First-principles data

compound & space group & system & functional & remark & result \\
\hline
YTiB4 & P6/mmm & - & HSE06 hybrid DFT & - & formation energy -0.86 eV per atom \\
WFe$_{2}$ScN & P4/mmm & - & GGA-PBEsol & - & volume 12.2 Å³ per atom \\
ordered MgS$_{0.4}$Te$_{0.6}$ & I$\bar{4}$m2 & - & rMS-RPBEl & - & calculated smallest direct gap 2.762 eV \\
Cr$_{2}$Co & Fd$\bar{3}$m & (111)-plane biaxial strain: -1.5% & HSE06 hybrid DFT & - & calculated band gap 0.00 eV \\
Hf4S2Se5Te & P3m1 & - & PET-OMAD-S (machine-learned potential) & doubtful: it includes the strain energy of another functional's geometry & formation energy -1.33 eV per atom \\
Mo$_{3}$S$_{5}$Se & Cm & - & r²SCAN+rVV10 & without LO-TO splitting & highest zone-center phonon frequency 455 cm⁻¹ \\
ordered Lu$_{2}$CS$_{0.5}$Se$_{0.5}$ & P$\bar{6}$m2 & constrained to the Sc$_{4}$C$_{2}$SSe lattice & GGA-PBEsol & - & mean distance to the nearest neighbour 2.417 Å; mean distance from the Lu site to its 3 nearest neighbours 2.339 Å \\
Cu6SnWSe4S4 & Imm2 & +1.6% biaxial strain in the (010) plane & GGA-PBEsol & doubtful: the gap is so narrow that the bands may be crossed or inverted & calculated band gap 0.10 eV \\
HfPdAl$_{2}$ & P4/mmm & - & GGA-PBEsol & without LO-TO splitting & highest zone-center phonon frequency 328 cm⁻¹ \\
TiMoGe & Pmm2 & - & SevenNet-0 (machine-learned potential) & - & bulk modulus 170 GPa \\
LaY$_{2}$ZrO & P4/mmm & - & HSE06 hybrid DFT & - & calculated band gap 0.00 eV \\
Ag2MnZrSe4 & Fmm2 & - & HISS & doubtful & mean electron effective mass 1.02 electron masses \\